First-principles data

We ran RPBE-D3//r2SCAN+rVV10 on SnI4 adsorbed on α-cristobalite SiO2(101) with 4.9 single silanols per nm² (coverage 0.61 per nm², intact) (remark: the same calculation in r2SCAN+rVV10 missed its lab check) and found that its E_ads (negative for stable adsorption) is -0.63 eV.